r2SCAN run on TiTa2O3 in P4/mmm finished: E_f = -2.4 eV per atom